First-principles data

Ta₂Sr₃O₈(1 0 1) surface (space group I4₁/a) was studied in r2SCAN meta-GGA, where its surface energy σ equals 0.72 J m⁻².
The (310) surface of Ti4NbN4 (space group I4/m) was studied in r2SCAN meta-GGA, where its surface energy σ equals 1.74 J m⁻².